Formula & Theory & Cd-Br bond length to the leaving ligand in the reactant [Å] & Σ(Wiberg-Mayer bond orders) to the leaving ligand & Relaxed force constant of the bond that breaks [N/m] & Bader charge of the leaving ligand in the reactant [e] & non-ZPE-corrected dissociation energy to fragments in their unrelaxed geometries [kJ/mol] \\
\hline
gas-phase reaction CdBr → Cd + Br & PBE0-D3(BJ) & 2.491 & 0.54 & 132 & -0.52 & 171 \\